Ru54W36C10 in amorphous form, melt-quenched
functional: DFT-PBEsol
remark: a learned potential made the glass
typical nearest C–C distance: 3.25 Å
C-to-closest-W separation (typ.): 2.12 Å
C-to-closest-Ru separation (typ.): 2.04 Å
typical nearest W–W distance: 2.72 Å
W-to-closest-Ru separation (typ.): 2.55 Å
typical nearest Ru–Ru distance: 2.57 Å